| Crystal | Symmetry | System | Theory | Remark | Result |
|---|---|---|---|---|---|
| Ru/WC(0001) (W-terminated, clean), single adatom | - | - | rev-vdW-DF2 | the same calculation in r2SCAN+rVV10 missed its lab check on metal adatoms | energy change on adsorbing an isolated atom on the surface (negative if bound) -6.595 eV |
| lithium adatom on a free-standing trigonal-prismatic (2H) MoTe2 monolayer | - | - | dielectric-dependent range-separated hybrid r²SCAN | - | stable defect charge q (EF = midgap) 1 e; highest accessible stable charge state q 1 e; minimum stable defect charge q_min 0.00 e |
| Pca2_1 Hf0.5Zr0.5O2 (101) slab in vacuum (8 cation layers) | - | polar axis c, Hf and Zr in alternate planes, with 2 × (OH⁻ added on the positive face and H⁺ added on the negative face) per 37 Å² cell | r²SCAN+rVV10 | not checked against measurements | ΔE_bulk of the parent phase relative to the m-phase (P21/c) 38.7 meV per cation |
| Zr | P63/mmc | Ru migration by the vacancy mechanism, on Zr's site, paired with a vacancy of Zr | PBEsol on r²SCAN geometries | not checked against measurements | migration barrier within the (001) plane 0.96 eV; peak energy of the highest impurity–vacancy exchange step, measured from the most strongly bound impurity–vacancy pair 0.96 eV; impurity–vacancy binding energy (positive if attractive) 0.31 eV |
| molybdenum | #229 | La substituting for Mo at the unstable stacking fault for 1/2[1-11] slip on (110) | DFT-r2SCAN | not checked against measurements; the reference site may not be converged | segregation energy at the site closest to the fault plane (negative = bound) -1.323 eV; change in fault energy per 1% of sites, estimated for a dilute random solid solution -64.3 mJ/m² |
| fluorinated (-111) facet of m-ZrO2 carrying 18.0 F per square nanometre | - | ligand transfer F* + BCl3 → Cl* + BFCl2, which hands Cl to a top Zr atom (originally bonded to 5 F and 3 O; already with 2 Cl in place of as many F), 1.33 nm² cell | transition-state theory on RPBE//r²SCAN+rVV10 | r2SCAN+rVV10 missed its lab check on barriers; a surface atom is also pulled from its site; the starting surface has a lower form; the surface is metastable, as it has a lower form | common logarithm of the reaction frequency per free site in s⁻¹ at 150 °C, gas supplied at 1 Torr -10.0; common logarithm of the reaction frequency per free site in s⁻¹ at 250 °C, gas supplied at 1 Torr -7.9; common logarithm of the reaction frequency per free site in s⁻¹ at 350 °C, gas supplied at 1 Torr -6.5 |
| amorphous SiO2 with 4.1 OH/nm² | - | reaction [C5H9O2]* + Mo(CO)6 → [C5H9O2]Mo(CO)5* + CO at a full inhibitor layer of pivalic acid (bound by tBuCOOH + OH* → C5H9O2* + H2O; 2.8 per nm²), less one molecule per cell,, 1.45 nm² cell | r²SCAN+rVV10 | an unconfirmed saddle; one patch of a glass that a learned potential made; the slab has a lower form | Mo–O distance between the reacting atoms in the transition state 2.71 angstrom; Mo–C distance between the reacting atoms in the transition state 2.86 angstrom |
| N2H4 adsorbed on bare anatase TiO2(101) | - | coverage 0.86 per nm², intact | ωB97M-V//r²SCAN+rVV10 | - | Ead (negative values indicate attraction to the surface) -1.40 eV |
| elemental ruthenium | #225 | γ-line for a rigid shift of 1/2[1-10] on the (110) plane | DFT-r2SCAN | - | length of the slip vector, b 2.677 angstrom |
| gaseous TaCl4(dmae) | - | dmae: 2-dimethylaminoethoxo | PBE0-D3(BJ) | - | dipole moment of the molecule, μ 6.67 D; orbital energy of the HOMO -8.17 eV; calculated HOMO–LUMO gap 5.34 eV; zero-point vibrational correction 400.2 kJ mol⁻¹; entropy at 298 K and standard pressure 509 J/(mol K); wavenumber of the strongest IR-active mode in the harmonic approximation 1150 cm-1 |
| T-phase (P42/nmc) HfO2 (101) film with 6 layers of metal ions and vacuum on both sides | - | indexed on a 3.6 × 3.6 × 5.2 Å cell, bare, doped with 2 Y for Hf and 1 O vacancy per 45 Å² cell, dopants in the outermost cation layer | PBEsol on r²SCAN+rVV10 geometries | the same calculation in r2SCAN+rVV10 missed its lab check; the doped film is only metastable; the doped film is only metastable with the dopants in the middle | ΔE_seg of Y from the middle of the slab (favorable if < 0) -0.595 eV per Y |
| interfacial Sn at coincident Cu(111)/w-AlN(0001) (Al-terminated) | - | substituting for Cu 1.3 Å from the interface plane, one solute atom per 0.72 nm², matched at 13:9 surface cells, rotated by 13.9°, AlN strained by -2.2% and -2.2% | DFT-r2SCAN | not checked against measurements; an idealized interface, with no sites tried inside the AlN | segregation energy from substitutional solution in bulk copper (negative when the solute is bound) -0.39 eV |